| crystal | symmetry | theory | N(EF) [per eV per atom] |
|---|---|---|---|
| Tm2Cr2C3 | C2/m, no. 12 | r²SCAN | 0.36 |